Simulation summary

A hydroxyl's O at interstitial H (charge -1; with two electrons trapped on metals) in amorphous In-Ga-Zn-O (In:Ga:Zn = 3:1:2) was studied in LAK ΔSCF on r2SCAN geometries (remark: a learned potential made the glass; without the cell's charged background, about 0.2 eV higher per unit of positive charge; most sites may ionize in a larger cell; some sites aren't minima in HSE06; some sites include a lasting rearrangement of the glass; most sites are probably less stable than at charge +1), where its core-level O 1s binding-energy shift (relative to its element's mean in the defect-free film, mean over the 3 sites where it's bonded to 1 In and 2 Zn) equals 1.04 eV.
Within DFT (r2SCAN), a freestanding 1.24 nm (010) film of titanium disilicide in Fddd (j ∥ [100], 300 K, a < b < c setting, 18 layers of atoms, top and bottom cleaved 0.72 Å beyond the next Ti layer to expose Si, top covered with an ordered array of 4.9 Cl adatoms per nm²) (remark: not checked against measurements) is found to have a ballistic conductance per width (Fermi level shifted by -0.2 eV) of 8.24 G₀/nm, a ballistic conductance per width (Fermi level shifted by -0.1 eV) of 7.93 G₀/nm, a ballistic conductance per width (Fermi level shifted by +0.1 eV) of 6.29 G₀/nm and a ballistic conductance per width (Fermi level shifted by +0.2 eV) of 6.05 G₀/nm.
An O atom (bonded to 3 Ga; 2.44 Å from the defect) at an O vacancy with one H 2.2 Å away (charge -1; as H on metal; the missing O was bonded to 3 Ga; the metals nearest to the vacant site are Ga at 1.5 Å, Ga at 1.6 Å, Ga at 2.2 Å, In at 3.2 Å and Ga at 3.4 Å) in amorphous In-Ga mixed oxide with a molar In-to-Ga ratio of 1:5 was studied in HSE06 on r2SCAN geometries (remark: such values missed their lab check; a learned potential made the glass; metals trap two of the electrons, and in HSE06 such forms are almost never as stable as charge +1), where its quadrupole coupling C_Q of ¹⁷O equals 6.92 MHz.
Hg replacing Si in 4H-carborundum (4H polytype, charge +1, spin 3/2, on the hexagonal site of Si, about C3v symmetry, nucleus: Si with 4 C at 1.86 to 1.89 Å, 1.86 Å from the atom with the most spin, mean of 6 alike) was studied in hybrid DFT (HSE06), where its net spin on the atom (in its Voronoi cell) equals 0.009 electrons, its net s spin on the atom (in its PAW sphere) equals -0.002 electrons, its net p spin on the atom (in its PAW sphere) equals -0.004 electrons and its net d spin on the atom (in its PAW sphere) equals 0.010 electrons.
The Sn–Ti complex (Sn_Hf–Ti_Hf) in monoclinic hafnium dioxide (charge +1, spin 1/2, about C1 symmetry, nucleus: Sn with 7 O at 2.03 to 2.37 Å, part of the defect, 2.27 Å from the atom with the most spin) was studied in DD-PBE0 on HSE06 geometries (remark: the isotropic part lacks core polarization), where its isotropic ¹¹⁹Sn hyperfine coupling a equals 72.5 MHz and its axial ¹¹⁹Sn hyperfine coupling b (A∥ = a + 2b) equals 3.39 MHz.
The etch step (*N)SiF3 + HF(g) + HF(g) → *NH + HF(g) + SiF4(g) (HF breaking the last Si-N back bond, with a second HF as the proton's relay; once the site has reacted with 2 HF) on amorphous Si3N4 with 4.3 NH2 and 4.3 NH per nm² (at the Si that starts bonded to F at 1.57, F at 1.58, F at 1.59 and N at 1.68 Å, whose 1.68 Å bond breaks, 1.16 nm² cell) was studied in HSE06-D3(BJ)//r2SCAN+rVV10 (remark: r2SCAN+rVV10 missed its lab check on barriers; a barrierless path may exist; a higher saddle may lie on the way; its edge-sharing tetrahedra may be unusually reactive; one patch of a glass that a learned potential made; one site of one small amorphous model; the reference surface relaxed to a lower form; the saddle covers only a later part of the step; the surface is metastable, as it has a lower form), where its transition-state energy (relative to the separated reactants) equals -0.48 eV.
the gas-phase ligand exchange Ru(acac)2(CO)2 + Al(CH3)2Cl → Ru(acac)Cl(CO)2 + Al(acac)(CH3)2 (acac: acetylacetonate) was studied in transition-state theory with Eckart tunneling on ωB97M-V//ωB97X-D3(BJ) (ωB97X-V for some structures) (remark: not checked against measurements; overstated, as the saddle lies below the reactants), where its log10 of the reaction probability per collision (100 °C, high-pressure limit) equals -1.0, its log10 of the reaction probability per collision (200 °C, high-pressure limit) equals -2.2, its log10 of the reaction probability per collision (300 °C, high-pressure limit) equals -2.9 and its log10 of the reaction probability per collision (400 °C, high-pressure limit) equals -3.4.
An O atom (bonded to 2 Ga and 1 Zn; to 2 Ga and 2 Zn without the defect; 2.90 Å from the defect) at an O vacancy (charge +2; the missing O was bonded to 2 Ga and 1 Zn; nearest metals Ga at 1.9 Å, Zn at 2.6 Å, Ga at 2.6 Å, Ga at 3.3 Å and Zn at 3.4 Å) in amorphous In-Ga-Zn-O (In:Ga:Zn = 1:3:2) was studied in LAK on r2SCAN geometries (remark: such values missed their lab check; a learned potential made the glass), where its quadrupole coupling C_Q of ¹⁷O equals 4.89 MHz.
Within rev-vdW-DF2, an ordered monolayer of the sulfonic acid C4H10O3S (R-SO3H → RSO3* + ½ H2, R = butyl) on pristine Ir(111) (molecules packed at 3.93 per nm², 1 to a cell) (remark: this kind of calculation missed its lab check) is found to have a monolayer thickness (from the uncoated surface's top atom to the molecules', not counting H) of 6.8 Å.
Sn on Zn's site in ZnTe in F-43m (net spin 1 μB at charge +1 and 0 μB at charge 0) was studied in hybrid DFT (HSE06) (remark: such energies were too low in their lab check), where its vertical emission energy if radiative (electron capture at charge +1) equals 0.92 eV, its vertical photoionization energy (electron release from charge 0) equals 1.45 eV, its vertical emission energy if radiative (hole capture at charge 0) equals 0.79 eV and its vertical photoionization energy (hole release from charge +1) equals 1.33 eV.
Within r2SCAN+rVV10, the band of the rock of CH3 bonded to N (the 2nd highest in wavenumber of 4 such; one mode per cell) at the reacting site after the step SiMe3(NMe2) → SiMe3* + NMe2* on bare Al(111) surface (1.1 nm² surface cell) (remark: not checked against measurements; the product may have lower forms) is found to have an infrared intensity (per cell, field normal to the surface) of 1.6 km/mol.
Within r2SCAN+rVV10//rev-vdW-DF2, CH₃CH(CH₃)OH(ads) → CH₃C(CH₃)OH(ads) + H(ads) on Rh(111) with 1.3 nm⁻² of preadsorbed hexafluoroacetylacetonate (1.57 nm² cell, hfac: hexafluoroacetylacetonate) (remark: the same calculation in rev-vdW-DF2 missed its lab check on clean surfaces' barriers; the slab's lower magnetic state isn't used) is found to have an activation barrier from the adsorbed reactant of 1.03 eV.
One NH3 molecule in BSG dielectric containing four boron atoms per 15 silicon atoms (represented by Si₃₀B₈O₇₂) (at the minimum-energy site of one simulation cell, centre 2.09 Å from the closest atom of the guest-free glass, closest contact N···B = 1.65 Å) was studied in rev-vdW-DF2 on r2SCAN+rVV10 geometries (remark: not checked against measurements; the glass is a bond-switching model), where its solution energy (from the free gas, negative if bound) equals -1.03 eV.
The reaction Zr-O + NH3 → Zr-NH2 + H-O of one molecule with one Zr-O bond in Zr₂Al₂O₇ in the amorphous state (lowest value found among bonds of this type) was studied in rev-vdW-DF2 on r2SCAN+rVV10 geometries (remark: barely checked against measurements; a learned potential made the glass; probably about 0.2 eV too low, to judge by coupled cluster on molecules; the search is unsure in glasses with a metal; the attacked bond doesn't fully break), where its transition-state energy (relative to the free gas and the empty glass) equals 1.26 eV.
An O atom (bonded to 2 Ga and 2 Zn at 1.85 to 2.08 Å) in amorphous Ga-Zn mixed oxide with a molar Ga-to-Zn ratio of 1:1 (pristine structure from quench run 4) was studied in LAK on r2SCAN geometries (remark: such values missed their lab check; a learned potential made the glass), where its quadrupole coupling C_Q of ¹⁷O equals 1.97 MHz.
the SiF₃-CH₂OH cluster (modelling a low-k film, as deposited or after a plasma) undergoing Si-C bond cleavage by HF₂⁻ in water (associative attack at 1 molar etchant, with 3 more water molecules included explicitly) was studied in ωB97M-V/SMD//B3LYP-D4 (remark: this method missed its lab check), where its gas-phase electronic part of the Gibbs energy barrier at 25 °C equals 175.4 kJ/mol, its continuum solvation part of the Gibbs energy barrier at 25 °C equals -71.6 kJ/mol, its zero-point part of the Gibbs energy barrier at 25 °C equals -4.6 kJ/mol, its thermal enthalpy part of the Gibbs energy barrier at 25 °C equals -3.0 kJ/mol and its entropic (-TΔS) part of the Gibbs energy barrier at 25 °C equals 8.7 kJ/mol.
Within rev-vdW-DF2 with spin-orbit coupling, 6-layer WS₂ with the layer registry AbA/BcB/AbA/CaC/AbA/BcB (bottom-up stacking notation, uppercase anions) (remark: not checked against measurements) is found to have a share of the conduction band minimum on layer 5 from the bottom of 20 % and a share of the conduction band minimum on layer 6 from the bottom of 5 %.
the gas-phase protolysis Hf(CH3O)4 + HI → Hf(CH3O)3I + CH3OH was studied in PBE0-D3(BJ)//ωB97X-D3(BJ) (remark: the same calculation in ωB97M-V missed its lab check on transition metals' reaction enthalpies), where its reaction enthalpy at 298 K equals -32.7 kJ/mol.
one Sc atom on free-standing monolayer 1T-PtS2 with one S vacancy in the upper face (at the transition state for passing through) was studied in r2SCAN+rVV10, where its height above the sheet's mid-plane equals 0.48 Å, its Bader charge of Sc equals 1.71 e, its Hirshfeld moment of Sc equals 0.09 μB, its net spin moment equals 1 μB, its shortest Sc-Pt distance equals 2.43 Å and its shortest Sc-S distance equals 2.51 Å.
Within RPBE//rev-vdW-DF2, SiH₃SiHSiH₃ on nickel-terminated δ-Ni₂Si(100) (axes b < a < c) with a pre-existing silicon coverage of 13.4 atoms per nm² (supercell area of 1.05 nm²) (remark: the same calculation in rev-vdW-DF2 missed its lab check on clean surfaces; the surface itself rearranges; a bond is so stretched that an adsorbate may be little more than its pieces; an adsorbed state may be short-lived; the clean surface was searched harder than the layer) is found to have a change in adsorption energy from the clean surface (positive if weaker) of 2.16 eV.
gaseous GaMe(NEt2) (name: (diethylamido)(methyl)gallium) was studied in CCSD(T)//ωB97X-D3(BJ) (remark: not checked against measurements), where its vertical ionization energy equals 7.05 eV, its adiabatic ionization energy equals 5.70 eV, its vertical electron affinity equals 0.78 eV, its adiabatic electron affinity equals 1.34 eV and its anion vertical detachment energy equals 1.67 eV.
CoCp(CO)2 adsorbed on bare hexagonal La2O3(0001) (intact molecule, surface coverage 0.83 nm^-2) was studied in HSE06-D3//r2SCAN+rVV10 (remark: not checked against measurements), where its adsorption energy (negative if bound) equals -1.36 eV.
The reaction O-In(acac)2* + H2O → O-In(OH)(acac)* + Hacac (co-reactant's ligand exchange; following O-H* + In(acac)3 → O-In(acac)2* + Hacac; the grafted In is bonded to one O and one OH of the surface) on OH-covered wurtzite ZnO(0001) with 5.6 bridging OH groups per nm² (1.08 nm² supercell) was studied in transition-state theory on ωB97M-V//r2SCAN+rVV10 (remark: r2SCAN+rVV10 missed its lab check on barriers; a lower path may exist; the polar slab has an unscreened field; the products lie above the transition state), where its log10 of the rate constant of crossing the barrier in s⁻¹ (from an intermediate, 400 °C) equals 6.0.
Ga on Si's site next to S on Si's site in diamond cubic Si in Fd-3m (net spin 0 μB at charge +1 and 1 μB at charge 0) was studied in HISS (remark: such barriers missed their lab check, and real ones can be far lower), where its Marcus capture barrier (electron capture at charge +1) equals 0.09 eV.